Calculated properties

## methylated amorphous SiO2 with 2.8 Si-CH3/nm² and 1.4 OH/nm² (model of SiOCH), (2,4-dimethylpentadienyl)(ethylcyclopentadienyl)ruthenium adsorbed on a full inhibitor layer of acetic acid (bound by AcOH + OH* → C2H3O2* + H2O; 0.7 per nm²), in-plane cell area 1.45 nm²
HSE06-D3(BJ)//r²SCAN+rVV10 results
remark: not checked against measurements; one patch of a glass that a learned potential made; the slab may have a lower form
molecular adsorption energy (negative if bound): -0.79 eV